DFT results

When hexagonal K2TiH6 in P-62m (at the lattice parameters of K2HfH6) is calculated with WC, the calculated lowest direct band-gap energy E_dir is 2.850 eV.

When trigonal SrPb2Te3 in P-3m1 is calculated with B3PW91, the calculated lowest direct band-gap energy E_dir is 2.094 eV.

When tetragonal BaScGaTe4 in P-42m is calculated with LDA, the calculated lowest direct band-gap energy E_dir is 1.621 eV.

We ran optB88-vdW on Mg2SeTe in R-3m (+1% uniaxial strain along [1-100], other dimensions held) and found that its calculated lowest direct band-gap energy E_dir is 1.313 eV.

We ran HSEsol on trigonal ordered Mg0.5Hg0.5Te in P3m1 (at p = 1 GPa) and found that its calculated lowest direct band-gap energy E_dir is 0.978 eV.

When monoclinic CsRbThSnS4 in P2/m is calculated with PBEsol, the calculated lowest direct band-gap energy E_dir is 1.548 eV.

When orthorhombic ordered Sn0.1Si0.9 in Imm2 (at the lattice parameters of GeSi9) is calculated with HSE06, the calculated lowest direct band-gap energy E_dir is 0.770 eV.

We ran HSEsol+SOC on MgCu2SnSe3Te in Cm and found that its calculated lowest direct band-gap energy E_dir is 0.846 eV and its hole eff. mass (directional harmonic avg.) is 0.228 m0.

We ran HSE06 on rhombohedral BeMg2Zn2Te5 in R3m (+1.2% strain applied along the [1-100] axis) and found that its calculated lowest direct band-gap energy E_dir is 2.594 eV.

We ran rev-vdW-DF2 on rhombohedral ordered In0.5Ga0.5P in R3m and found that its calculated lowest direct band-gap energy E_dir is 0.652 eV. As measured, In0.5Ga0.5P (alloy, F-43m) has a band gap of 1.9 eV (298 K, direct, random alloy (disordered Ga/In)).

When trigonal ordered AlP0.875As0.125 in P3m1 (at the lattice parameters of Ga8P7As) is calculated with HSE06, the calculated lowest direct band-gap energy E_dir is 2.918 eV.

When Al3NP2 in P-4m2 (+1.5% uniaxial strain along [001]) is calculated with r2SCANh, the calculated lowest direct band-gap energy E_dir is 1.161 eV, the strain-induced change in total energy is 1.007 meV/atom and the stress along the uniaxial loading direction (positive for tension) is 1.431 GPa.

When orthorhombic Rb2Cu2HfS4 in C222 is calculated with HLE17, the calculated lowest direct band-gap energy E_dir is 3.096 eV.

When triclinic MgGa2Se3Te in P1 (+1.5% strain applied along the [010] axis) is calculated with DD-RSH-CAM, the calculated lowest direct band-gap energy E_dir is 2.912 eV.

We ran HSE06 on cubic Cs2LiSb in F-43m and found that its calculated lowest direct band-gap energy E_dir is 1.536 eV.

When cubic ordered In0.75Al0.25As in P-43m is calculated with r2SCAN+rVV10, the calculated lowest direct band-gap energy E_dir is 0.674 eV.

We ran HSE06 on CsK2Ag3Sb2 in R-3m and found that its calculated lowest direct band-gap energy E_dir is 1.710 eV.

When CaMgSe2 in R3m is calculated with r2SCANh, the calculated lowest direct band-gap energy E_dir is 3.627 eV.

When tetragonal PbGe2Si5 in I-42m is calculated with HSE06, the calculated lowest direct band-gap energy E_dir is 0.896 eV.

When orthorhombic PNO2F6 in Cmmm (at p = 2 GPa) is calculated with HSE06+D3, the calculated lowest direct band-gap energy E_dir is 5.558 eV.

When monoclinic ordered ZnSiP1.5Sb0.5 in C2 is calculated with r2SCAN0, the calculated lowest direct band-gap energy E_dir is 2.356 eV.

We ran TASK on Sr2ScNbO6 in C2/m (+1.2% shear strain between [001] and [010]) and found that its calculated lowest direct band-gap energy E_dir is 4.062 eV.

When rhombohedral NaLi2BiI6 in R3 is calculated with r²SCAN, the calculated lowest direct band-gap energy E_dir is 3.084 eV.

We ran TM on trigonal ordered HgBeS0.5Se1.5 in P3m1 and found that its calculated lowest direct band-gap energy E_dir is 0.163 eV.